DFT results

r2SCAN+rVV10 predicts that the t-ZrO2(100)/SrZrN2(10-14) interface has a work of separation of 1.96 J/m², a shortest distance across of 2.15 Å and an interface dipole of 1.13 eV.